Calculated properties

r2SCAN meta-GGA predicts that CdBF₅ (C2/c, #15) has an energy offset between the first and second valence bands of 0.27 eV. r2SCAN meta-GGA predicts that Cu₃PO₄ (P-3m1, #164) has an energy offset between the first and second valence bands of 0.00 eV. r2SCAN meta-GGA gives Rb3Ag(PO4)2 (P-1) an energy offset between the first and second valence bands of 0.11 eV. r2SCAN+rVV10 gives Hg2CdTe2S (Cmc21) an energy offset between the first and second valence bands of 0.00 eV. r2SCAN+rVV10 predicts that C₇H₁₄ClNO₆ (P-1, #2) has an energy offset between the first and second valence bands of 0.01 eV. r2SCAN meta-GGA gives the yttrium zinc sulfide Y₂ZnS₄ (Pnma, #62) an energy offset between the first and second valence bands of 0.00 eV. r2SCAN+rVV10 predicts that the rubidium gold zirconium telluride RbAuZrTe₃ (P2₁/m, #11) has an energy offset between the first and second valence bands of 0.31 eV. r2SCAN+rVV10 gives C₅H₄O₂N₄ (P-1, #2) an energy offset between the first and second valence bands of 0.07 eV. r2SCAN+rVV10 gives the francium titanium selenide Fr₄TiSe₄ (I-42m, #121) an energy offset between the first and second valence bands of 0.00 eV. r2SCAN meta-GGA predicts that K₂ZnCr₄O₁₄·2H₂O (P-1, #2) has an energy offset between the first and second valence bands of 0.00 eV. r2SCAN meta-GGA predicts that SrThN2 (P63/mmc) has an energy offset between the first and second valence bands of 0.30 eV. r2SCAN meta-GGA gives PaTlGeO₅ (C2/c, #15) an energy offset between the first and second valence bands of 0.61 eV.